{"formula": "trigonal MgMn2O8", "sg": "P-3m1", "case": "freestanding sheet, number of layers: 2", "xc": "HSE06+D3", "theoretical smallest direct gap [eV]": 3.105, "hole effective mass (harmonic mean over directions) [m_e]": 1.890}
{"formula": "orthorhombic ordered In0.4Ga0.6As0.2Sb0.8 (100) surface", "sg": "Imm2", "case": "8.7 Å thick film", "xc": "HSE03", "theoretical smallest direct gap [eV]": 1.010}
{"formula": "Mo2S2SeTe", "sg": "Pm", "xc": "r²SCAN", "theoretical smallest direct gap [eV]": 1.357}
{"formula": "monoclinic ordered Cd0.4Zn0.6Se0.4Te0.6 (010) surface", "sg": "Cm", "case": "4.3 Å thick film", "xc": "HSE", "theoretical smallest direct gap [eV]": 2.991}
{"formula": "Rb2PdSSe", "sg": "Cmc21", "case": "(100) surface, 7.4 Å film", "xc": "MS-PBEl", "theoretical smallest direct gap [eV]": 0.956}
{"formula": "monoclinic Tl5BiTe4 (100) surface", "sg": "C2/m", "case": "9.6 Å thick film", "xc": "HISS", "theoretical smallest direct gap [eV]": 1.221}
{"formula": "monoclinic Cs3BAs2 (110) surface", "sg": "C2/c", "case": "13.5 Å thick film", "xc": "HSE", "theoretical smallest direct gap [eV]": 1.763}
{"formula": "La2AgP2O", "sg": "C2/m", "case": "(110) surface, 12.1 Å film", "xc": "HISS+SOC", "theoretical smallest direct gap [eV]": 1.331}